Calculated properties

HSE06+D3 gives γ-glycine (C<sub>2</sub>H<sub>5</sub>NO<sub>2</sub>) (#144) (at 2 GPa) a (V − V<sub>0</sub>)/V<sub>0</sub> of -5.777 %.